GGA-PBEsol gives Al incorporated on the Ga sublattice (site 2 of 5) in Ba2CuGa7 (Cmm2) (1 of 21 replaced) a substitution energy of 0.33 eV.
HSE predicts that Al incorporated on the C sublattice (site 1 of 2) in Y2C3N6 (C2/m) (1 of 9 replaced) has a substitution energy of 1.99 eV.
GGA-PBEsol predicts that Pb incorporated on the Si sublattice (site 1 of 8) in GeSi8C (R3m) (1 of 32 replaced) has a substitution energy of 1.79 eV.
r²SCAN gives Cu incorporated on the Ni sublattice (site 1 of 2) in Hf2TiPd2Ni2Sb4 (P1) (1 of 6 replaced) a substitution energy of 0.76 eV.